First-principles data

near-interface hydrogen interstitial in SiO2/4H-SiC(11-20), 1.8 Å from interface 1 in a-SiO2, bonded to 1 O for q = +1 and to 1 O for q = -1
functional: HISS
remark: one site in one model; a metastable level in HSE06; the H stays a proton, with its electrons on the stack's own atoms; the same calculation in HSE06 missed its lab check
E(0/-1) − EV in terms of the 4H-SiC valence band edge: 1.91 eV